Calculations on the gas-phase adduct of PtCl2(CO)2 with N2H4 preceding protonolysis to Pt(NH2NH)Cl(CO)2 and HCl (singlet) with PBE0-D3(BJ)//ωB97X-D3(BJ) (remark: not checked against measurements) yield an enthalpy minus the summed enthalpies of the isolated reactants, all at 298 K of -28.2 kJ mol⁻¹.